DFT results

r²SCAN run on wurtzite aluminum nitride, vanadium substitutional on aluminum, charge state 0, 2 unpaired spins finished: V off-site displacement Δr = 0.07 angstrom
r²SCAN run on diamond cubic silicon (space group #227), substitutional vanadium dopant, net charge: -1, number of unpaired electrons: 2 finished: V off-site displacement Δr = 0.00 angstrom
r²SCAN run on zinc-blende GeSi (space group F-43m), V on Si's site, ordered model, charge -1, 2 unpaired electrons finished: V off-site displacement Δr = 0.00 angstrom
r²SCAN run on cubic gallium(III) arsenide, vanadium substitutional on gallium, charge state 0, 2 unpaired spins finished: V off-site displacement Δr = 0.00 angstrom